DFT results

| Formula | Case | Functional | Remark | Result |
|---|---|---|---|---|
| the reaction CH3CHOH* → CH3CHO* + H* on Mo(110) | - | harmonic transition-state theory on rev-vdW-DF2 | this method missed its lab check on barriers | 200 °C forward rate constant, log10(k/s⁻¹) 9.0; 300 °C forward rate constant, log10(k/s⁻¹) 9.6; 400 °C forward rate constant, log10(k/s⁻¹) 10.1; log10(k_rev/s⁻¹) at 300 °C, per site at unit coverages -2.5 |
| Ru(acac)3* + O* → Ru(CH3C(O)CHC(CH2)O)(acac)2* + OH* on Ru(10-11) | acac: acetylacetonate | harmonic transition-state theory on optB88-vdW//rev-vdW-DF2 | the same calculation in rev-vdW-DF2 missed its lab check on barriers; close to its periodic image, so may depend on the cell's size; the barrier may be too low, as DFT didn't follow the whole path | log₁₀(k_1/s⁻¹), forward step, per site with θ = 1 for each adsorbed reactant, T = 200 °C 3.9; log₁₀(k_1/s⁻¹), forward step, per site with θ = 1 for each adsorbed reactant, T = 300 °C 5.4; log₁₀(k_1/s⁻¹), forward step, per site with θ = 1 for each adsorbed reactant, T = 400 °C 6.6; log10(k_rev/s⁻¹) at 300 °C, per site at unit coverages 4.7 |